Calculated properties

crystal & symmetry & system & theory & remark & result & expt. \\
\hline
monoclinic ordered Hf₀.₅Ti₀.₅O₂ & P2/c & - & SevenNet-l3i5 (machine-learned potential) & - & volume 13.0 Å³ per atom & - \\
monoclinic CGe₄Si₇ & Cm & Ga-on-Ge substitution (GaGe) (next to 2 Ge and 2 Si), 25% Ga doping & optB86b-vdW & - & density of states within about 0.4 eV of the Fermi level 0.150 states/eV per atom & - \\
tetragonal Cu₂SrSb₂ & P4/nmm & (100)-oriented surface, 4.5-Å-thick slab & r2SCAN & - & work function 3.92 eV & - \\
monoclinic ordered In₀.₅Al₀.₅P & Cm & - & PET-OMAD-S (machine-learned potential) & - & formation energy -0.37 eV per atom & - \\
monoclinic Mo₃WTa & Cm & (010)-oriented surface, 6.7-Å-thick slab & PBEsol & - & surface energy 3.31 J/m² & - \\
trigonal In₅AlN₆ & P31m & (101̄0)-oriented surface, 15.8-Å-thick slab & MACE-MPA-0 (machine-learned potential) & - & surface energy 1.34 J/m² & - \\
1T-hafnium disulfide & - & Zr-on-Hf substitution (ZrHf), on 1 of 9 sublattice sites & optB88-vdW & - & substitution energy 0.23 eV & - \\
hexagonal tungsten(VI) oxide & P6/mmm & (112̄0)-oriented surface, 4.9-Å-thick slab & PBEsol & - & mean distance to the nearest neighbour 1.820 Å; distance between the film's outermost nuclei 5.112 Å; shortest distance between two atoms 1.742 Å & - \\
Ga4C & R-3m & neutral C vacancy (4-fold site), 30-atom cell & PBEsol & - & density of states within about 0.4 eV of the Fermi level 0.268 states/eV per atom & - \\
tetragonal magnesium acetylide & I4/mmm & P-on-C substitution (PC), on 1 of 16 sublattice sites & mBJ & doubtful & net spin moment of the cell 0.250 μB; largest spin moment on one atom 0.031 μB & - \\
monoclinic Zn₂Mg₂STe₃ & Cm & (010)-oriented surface, 6.4-Å-thick slab & PBEsol & - & surface energy 0.34 J/m² & - \\
orthorhombic CuNiCo & Imm2 & (010)-oriented surface, 8.8-Å-thick slab & optB88-vdW & - & net magnetic moment 0.77 μB per atom & - \\
trigonal Sn₂GeSeTe₂ & P3m1 & - & r2SCAN & - & formation energy -0.22 eV per atom & - \\
monoclinic NiSeS & P2₁/c & (001)-oriented surface, 8.6-Å-thick slab & PBEsol & - & mean distance to the nearest neighbour 2.266 Å; distance between the film's outermost nuclei 7.420 Å; shortest distance between two atoms 2.119 Å & - \\
D019 SnMg₃ & - & - & PBE & doubtful: it includes the strain energy of another functional's geometry & formation energy -0.09 eV per atom & - \\
α-quartz GeO2 & P3221 & N substituting for O, 16.7% N & PBE & - & net spin moment of the cell 1 μB; largest spin moment on one atom 0.612 μB & - \\
monoclinic Mo₄SSeTe₆ & Pm & - & LDA & - & density of states within about 0.4 eV of the Fermi level 0.366 states/eV per atom & - \\
orthorhombic aluminum phosphide & Imm2 & Se-on-P substitution (SeP), (110)-oriented, in-plane biaxial strain of -1%, 1 of 16 sites doped & PBEsol & - & lattice constant a 3.830 Å; lattice constant b 3.907 Å; lattice constant c 5.416 Å; mean distance from the doped site to its 4 nearest neighbours 2.521 Å; change in volume per atom 0.408 % & - \\
Ge3C & P3m1 & neutral H interstitial, 36-atom cell, Ge-rich & PBE & doubtful: it includes the strain energy of another functional's geometry & formation energy 0.17 eV & - \\
monoclinic Al₂GaInN₄ & Pm & neutral Ga vacancy (VGa), 32-atom simulation cell & PBE & - & mean outward shift of the defect site's first shell of neighbours 0.151 Å; largest shift of a host atom 0.284 Å & - \\
monoclinic TiHfGe₂Si₂ & C2 & (100)-oriented surface, 4.3-Å-thick slab & PBE & - & computed band gap 0.00 eV & - \\
cubic BaZrO3 & Pm-3m & Ni substituting for Zr, 1 in 7 & LDA & - & lattice constant a 4.106 Å; mean distance from the doped site to its 6 nearest neighbours 1.924 Å; change in volume per atom -3.932 % & - \\
cubic In₃YN₄ & Pm3̄m & Ge-on-N substitution (GeN) (next to 6 In), on 1 of 16 sublattice sites & PBEsol & - & density of states within about 0.4 eV of the Fermi level 0.238 states/eV per atom & - \\
orthorhombic ordered Cd₀.₅Hg₀.₅S & Pmn2₁ & (100)-oriented surface, 4.2-Å-thick slab & r2SCAN & - & surface energy 0.27 J/m² & - \\
orthorhombic FeTeSe & Pmn2₁ & (100)-oriented surface, 7.5-Å-thick slab & PBE & doubtful & surface energy 0.96 J/m² & - \\
La2FeAlO6 & R-3 & Si substituting for Al, 1 in 4 & PBEsol & - & lattice constant a 5.435 Å; lattice constant c 13.10 Å; mean distance from the doped site to its 6 nearest neighbours 1.805 Å; change in volume per atom -1.950 % & - \\
o-zirconium ruthenium phosphide & - & (001)-oriented surface, 14.6-Å-thick slab & r²SCAN+rVV10 & - & surface energy 2.74 J/m² & - \\
monoclinic Bi₄Sb₄TeSe₁₁ & Pm & - & RPBE+D3 & doubtful: the gap is so narrow that the bands may be crossed or inverted & computed band gap 0.12 eV & - \\
Ti2Nb5 & C2/m & (110) surface, 13.5 Å film & PBE & - & mean distance to the nearest neighbour 2.720 Å; distance between the film's outermost nuclei 12.37 Å; shortest distance between two atoms 2.645 Å & - \\
monoclinic Al₄SiO₈ & C2/m & neutral Al vacancy (VAl) (4-fold site), 26-site supercell, all Δμ = 0 relative to the elemental phases & PBE+D3(BJ) & doubtful: it includes the strain energy of another functional's geometry & formation energy 11.84 eV & - \\
anatase titanium dioxide & I4₁/amd & (110)-oriented surface, 5.4-Å-thick slab & PBE & - & surface energy 0.88 J/m² & TiO2 (anatase, I41/amd): mean surface energy 0.7 J/m² \\
trigonal MgCd₅S₅Se & P31m & (101̄0)-oriented surface, 12.4-Å-thick slab & PBEsol & - & computed smallest direct gap 1.790 eV & - \\